HSE06 on r2SCAN geometries predicts that an In atom (with a share of the trapped electrons; neighbours O at 2.11, 2.15, 2.29 and 2.42 Å; nearest metal Zn at 2.61 Å; 2.18 Å from the defect) at an O vacancy holding one H (charge -1; as H on metal; the missing O was bonded to 1 In, 1 Ga and 1 Zn; nearest metals Zn at 1.5 Å, Ga at 1.9 Å, In at 2.2 Å, Zn at 2.7 Å and In at 3.1 Å) in amorphous InGaZnO4 of low density (5.24 g/cm³) (remark: such values missed their lab check, which had only other elements; a learned potential made the glass; metals trap two of the electrons, and in HSE06 such forms are almost never as stable as charge +1) has a nuclear quadrupole interaction constant C_Q(¹¹⁵In) of -422 MHz and a quadrupole asymmetry parameter η of 0.30. B2GP-PLYP-D3(BJ)//ωB97X-D3(BJ) gives the reaction Ni(CO)$_2$(g) → Ni(CO)(g) + CO(g) (remark: not checked against measurements) an energy required to break the bond at T = 0 K of 2.08 eV. RPBE + dilute-defect thermodynamics gives Si on the Ni site (SiNi) in trinickel silicide (Ni$_3$Si) (space group Pm$\bar{3}$m, No. 221) (remark: not checked against measurements; uses lower magnetic states in which it wasn't relaxed) an effective defect formation energy E$_f$,eff from the local Arrhenius slope of concentration at 300 °C, stoichiometric compound of 1.03 eV, an effective formation energy at 300 °C with 0.2 at.% excess Ni of 2.06 eV and an effective formation energy at 300 °C with 0.2 at.% excess Si of 0.00 eV. optB88-vdW//rev-vdW-DF2 predicts that the dissociation of adsorbed CH$_2$C(O)CHC(CH$_2$)O into adsorbed CH$_2$CCHC(CH$_2$)O and O on Mo(111) (remark: the same calculation in rev-vdW-DF2 missed its lab check) has a barrier height from the adsorbed reactant to the transition state of 0.75 eV. transition-state theory on r2SCAN+rVV10 predicts that HfCl4 adsorbed on a full inhibitor layer of pyrrole (bound by pyrrole + OH* → C4H4N* + H2O; 3.3 per nm²) on non-crystalline HfO$_2$ with 6.7 surface OH groups per square nanometer (cell footprint 1.19 nm², gas pressure set to 10 Pa) (remark: not checked against measurements; one patch of a glass that a learned potential made; with estimated vibrations) has a log10 θ$_{eq}$ of the intact molecule at 250 °C, neglecting reactions of -5.2. r2SCAN-D4//ωB97X-D3(BJ) predicts that gaseous AlMe(OH)2 (name: dihydroxo(methyl)aluminium) (remark: not checked against measurements; the ion is at best metastable) has an AEA of 0.05 eV and a vertical detachment energy (VDE) of the anion of 0.79 eV. r2SCAN gives C on the Si site at the (011) twin boundary in MnP-type NiSi (with 1.51 solute atoms per square nanometre) a minimum C-Ni internuclear distance of 1.94 Å, a q$_{Bader}$(C solute) of -0.74 e and a change in grain boundary normal expansion with respect to the clean boundary of -0.09 Å. harmonic transition-state theory on r2SCAN+rVV10//rev-vdW-DF2 gives Ta(CH$_3$)$_2$(a) + H(a) → Ta(CH$_3$)(a) + CH$_4$(a) on Al$_3$Ta(110) (Al-terminated) (remark: the same calculation in rev-vdW-DF2 missed its lab check on barriers) a 300 °C reverse rate constant per site at unit coverages, log10(k/s⁻¹) of 5.6. PBEsol ΔSCF on r2SCAN+rVV10 geometries predicts that a C atom (bonded to 2 H, O and C) of intact adsorbed EtOH on O-covered Ir(111) (0.25 ML, fcc sites, 2×2) (adsorption density 0.98 nm⁻²) has an E$_B$(C 1s) (E$_F$ = 0, calibrated to one experimental line) of 285.99 eV. transition-state theory on RPBE//r2SCAN+rVV10 predicts that the reaction SiH2* → SiH* + H* (decomposition of an adsorbed fragment; the group's H moves to a surface Si atom that is two bonds from its site) bridging the two atoms of one dimer (Si and Si) on otherwise clean 2×1-reconstructed Si(001) under an in-plane strain of −1.5% (surface cell area 2.29 nm²) (remark: r2SCAN+rVV10 missed its lab check on barriers; the path was followed in a higher electronic state) has a log10 of the rate constant in s⁻¹ at 400 °C of 5.7, a log10 of the rate constant in s⁻¹ at 600 °C of 7.4, a log10 of the rate constant in s⁻¹ at 800 °C of 8.4 and a log10 of the rate constant in s⁻¹ at 1000 °C of 9.2. r2SCAN+rVV10 predicts that a gain peak (mostly the O-H stretch of weakly hydrogen-bonded OH bonded to Si; the higher in wavenumber of 2 such) in the infrared difference spectrum (after less before, reacting groups only, field normal to the surface, 20 cm-1 line width) of the step O-H* + SiMe3Cl → O-SiMe2Cl* + CH4 on α-cristobalite SiO$_2$(101) with a single-silanol density of 4.9 nm⁻² (1.6 nm² supercell) (remark: such values missed their lab check in r2SCAN+rVV10; the product may have lower forms) has a band position (harmonic approximation) of 3749 cm-1. rev-vdW-DF2 with HSE06 band edges predicts that interstitial Ti in 3R-MoS2 (space group R3m) (with the pure elements as reservoirs) (remark: a lower state may be missing; not checked against measurements) has a formation energy ΔE$_f$ with the Fermi level at the center of the bandgap of 0.48 eV and a defect charge state q (E$_F$ at midgap) of 2 e. ωB97M-V/SMD//B3LYP-D4 with no outer waters predicts that [NbO(C$_2$O$_4$)(OH)$_2$(H$_2$O)]- (solvent: water) (distorted octahedral, singlet, ligand bound by 2 carboxyl O; ligand, in any protonation state: oxalate) has a partial charge on Nb from IAO population analysis of 1.81 e, an intrinsic atomic orbital charge on the oxalate ligand of -1.39 e, an aqua ligand charge (IAO) of 0.11 e, a mean partial charge per coordinated hydroxide in the intrinsic atomic orbital basis of -0.43 e, an IAO charge q(O) of the oxo group of -0.68 e and a net atomic charge of the most positive H from IAO population analysis of 0.430 e. LAK + Boltzmann transport with a constant mean free path gives RhBe (space group Pm-3m) (r2SCAN structure) (remark: not checked against measurements) a three-axis average of the transverse orbital MR at a field-mean free path product of 100 T nm of 0.21 %, a three-axis average of the transverse orbital MR at a field-mean free path product of 1000 T nm of 9.7 %, a longitudinal Lorentz-force magnetoresistance Δρ/ρ$_0$ (three-axis mean, B × mean free path = 100 T nm) of 0.050 % and a longitudinal Lorentz-force magnetoresistance Δρ/ρ$_0$ (three-axis mean, B × mean free path = 1000 T nm) of 1.7 %. r2SCAN+rVV10 gives one Ar atom in amorphous SiOCN with 11% H (modelled as Si40O40N18C10H14) (at one cell's bottleneck, in a ring of 7 Si, 2 N and 5 O atoms, centred 1.81 Å from the nearest atom of the undisturbed glass, closest contact Ar to O 2.50 Å) (remark: not checked against measurements; the glass is a bond-switching model) an E$_a$ for permeation (highest transition state on the easiest route through the glass vs. the free gas) of 2.63 eV, a diffusion activation energy E$_D$ (maximum along the most favourable pathway through the glass, measured from the most stable site) of 2.91 eV and a zero-point energy (ZPE) correction to the energy barrier for permeation of 0.03 eV. scalar-relativistic r2SCAN predicts that an isolated neutral Rh–Re atom pair (lowest state found, E(AB) − E(A) − E(B)) (remark: not checked against measurements; lacks spin-orbit coupling, which matters here) has an interaction energy at a separation of 1.1 Å of 139.9 eV, an interaction energy at a separation of 1.2 Å of 83.65 eV, an interaction energy at a separation of 1.3 Å of 49.00 eV, an interaction energy at a separation of 1.4 Å of 27.75 eV, an interaction energy at a separation of 1.5 Å of 14.84 eV and an interaction energy at a separation of 1.6 Å of 7.120 eV. HSE06-D3(BJ)//r2SCAN+rVV10 gives a neutral Al atom on Ga's site in clean GaAs (111)B substrate with the (2×2) surface structure (surface cell area 1.66 nm²) (remark: r2SCAN+rVV10 missed its lab check) a segregation energy from the sixth atomic layer to the second atomic layer, negative if favourable of 0.00 eV and a segregation energy from the sixth to the fourth atomic layer, negative if favourable of -0.01 eV. B3LYP-D4/C-PCM gives the first transition state in the aqueous cleavage of the Si-O bond of Si(NH2)2(OH)-OSiH3 (a cluster model of silicon oxynitride) by HF (3 further explicit waters, etchant at 1 mol/L, associative path; at this point: Si-O forms) a d(Si–O) for the bond to the leaving group of 1.626 Å, an imaginary frequency (absolute value) of 120 cm-1, a d(Si–O) of the forming bond of 2.410 Å and an entering group–reaction centre–leaving group angle of 83 degrees. HSE06 gives wurtzite AlN alloyed with Mg and W at 37.5% and 12.5% of the cation sites, respectively (cell and ions relaxed to zero stress, single Al$_{24}$Mg$_{18}$W$_6$N$_{48}$ SQS cell) (remark: the same calculation in r2SCAN+rVV10 missed its lab check) a thickness-extensional coupling factor squared, k_t² of 19.6 %. optB88-vdW//rev-vdW-DF2 gives Ti(NH)I$_2$* → Ti(NH)I* + I* on N/Ti-terminated TiN(100) (remark: the same calculation in rev-vdW-DF2 missed its lab check; no saddle was found on the path) an energy barrier of the proposed pathway from the adsorbed reactant of 0.83 eV. TASK on r2SCAN geometries gives Si (Fd-3m) with Te on 0.781% of the Si sites (3.9×10²⁰ cm⁻³) (periodic array of neutral dopants, at the undoped r2SCAN lattice, no spin-orbit coupling) (remark: not checked against measurements) a height of the Fermi level above the conduction band bottom for rigid-band doping of the pure crystal to the same free-electron density of 0.247 eV and a D(E$_F$) for rigid bands of the pure host at matched electron density of 5.8e+21 per eV per cm³. r2SCAN+rVV10 predicts that a free-standing (100) film of 6 cation layers cut from polar orthorhombic (Pca21) HfO2 (polar axis c, 1×2 cell, bare, doped with 1 Si for Hf per 51 Å² cell, dopants in the middle layers) (remark: not checked against measurements; includes the doped film's leaving its phase; the k-mesh can miss a band edge) has an IE (higher-E$_{vac}$ face) of 7.65 eV, an ionization energy (IE) on the side with the lower vacuum energy of 7.56 eV, an E$_{EA}$ on the high-vacuum-level side of the film of 3.41 eV, an EA (lower-vacuum-level face) of 3.33 eV and a calculated bandgap energy (counting any surface states) of 4.24 eV. rev-vdW-DF2 gives the dissociation of SiClI* into SiI* and Cl* on the Si-terminated TiSi(210) surface (lattice parameters b < c < a) (remark: not checked against measurements) a ΔE of reaction with adsorbates at infinite separation of 0.06 eV. PBEsol on HSE06 geometries gives interstitial H in C (space group Fd-3m) (charge 0, spin 1/2, about D3d symmetry, nucleus: C with 4 C at 1.52 to 1.55 Å, 2.29 Å from the atom with the most spin, mean of 6 alike) an A$_{iso}$(¹³C) of 18.7 MHz, an axial component b of the carbon-13 hyperfine tensor (A∥ = a + 2b) of 1.63 MHz and an integrated spin magnetization in the atom's Voronoi volume of 0.016 electrons. optB88-vdW//rev-vdW-DF2 predicts that the CHCN* fragmentation step giving CH* + CN* on an W(110) slab (remark: not checked against measurements) has a ΔE of reaction with adsorbates at infinite separation of -1.31 eV. r2SCAN+rVV10 gives trimethylgallium adsorbed on non-crystalline Al$_2$O$_3$ with 7.2 surface OH groups per square nanometer (1.11 nm² surface unit cell) (remark: includes a surface proton's move; one patch of a glass that a learned potential made; the slab has a lower form) a shortest Ga–O distance between the molecule and the surface (Ga in the molecule, O in the surface) of 2.06 Å and a Q$_{Bader}$(adsorbate) of -0.04 e. r2SCAN+rVV10 with PBEsol's Born charges and ε∞ gives anatase TiO2 ((112) film at +2% biaxial strain, space group C2/c, the ideal anatase cell's axes a ≤ b, single domain at 0 K and fixed strain) (remark: this method missed its lab check) an out-of-plane ε$_r$ between E = −1 and +1 MV/cm of 48.2, an out-of-plane ΔP at 1 MV/cm of 4.18 μC cm⁻² and a capacitive energy density at 1 MV/cm (E ⊥ film plane) of 2.08 J/cm³. r2SCAN+rVV10 predicts that an F atom (bonded to Al and Ru of the surface; one of 2 alike) of reacted NF3 (split into N (on Al and Ru) and 3 × F (on Al and Ru)) on clean (110) surface of RuAl (adsorption density 1.00 nm⁻²) (remark: other products may be lower) has a fluorine–aluminum bond distance to the surface of 1.75 Å, a fluorine–ruthenium bond distance to the surface of 2.37 Å and a height above the topmost non-hydrogen atom of the adsorbate-free surface of 1.5 Å. HSE06 on r2SCAN geometries predicts that an In atom (neighbours O at 2.12, 2.13, 2.18, 2.22 and 2.28 Å; H at 1.95 Å; nearest metal Ga at 2.95 Å; 1.95 Å from the defect) at an O vacancy holding two H (charge 0; as two H on metals; the missing O was bonded to 4 In; nearest metals In at 2.1 Å, In at 2.2 Å, In at 2.6 Å, In at 2.6 Å and In at 3.5 Å) in amorphous In-Ga mixed oxide with a molar In-to-Ga ratio of 2:1 (remark: such values missed their lab check, which had only other elements; a learned potential made the glass) has a nuclear quadrupole interaction constant C_Q(¹¹⁵In) of 230 MHz and a quadrupole asymmetry parameter η of 0.73. B2GP-PLYP-D3(BJ)//ωB97X-D3(BJ) predicts that the gas-phase dissociative ionization e⁻ + Hf(NH2)2(NMe2) → Hf(NH2)2⁺ + NMe2 + 2 e⁻ (remark: not checked against measurements) has a thermodynamic threshold energy at 0 K of 10.12 eV. binary-encounter-Bethe (BEB) theory on Hartree-Fock orbitals with an ωB97M-V threshold predicts that gaseous In(OH2) (name: aquaindium) (remark: not checked against measurements) has a total EI cross section (8 eV) of 1.81 Å², a total EI cross section (10 eV) of 2.76 Å², a total EI cross section (12 eV) of 3.68 Å², a total EI cross section (15 eV) of 4.70 Å², a total EI cross section (20 eV) of 5.88 Å² and a total EI cross section (30 eV) of 7.18 Å². PBEsol ΔSCF on HSE06 geometries gives a Si atom (bonded to 4 O at 1.60 to 1.68 Å; 2.6 Å into the amorphous SiO2 from the SiO2/HfO2 interface nearest the channel's lower face) in a stack of HfO2/SiO2 on Si(001) (remark: atoms' shifts narrowly missed their lab check; one small model of the interface; the frozen core made Si's shifts 12% too large in test molecules; includes this model's interface dipole) a ΔE$_B$(Si 2p) referenced to the average line position inside the silicon of 4.26 eV, an initial-state contribution to the Si 2p core-level shift relative to the mean line inside the Si of 2.28 eV and a Si 2p final-state shift vs. the mean BE inside the Si layer of 1.98 eV.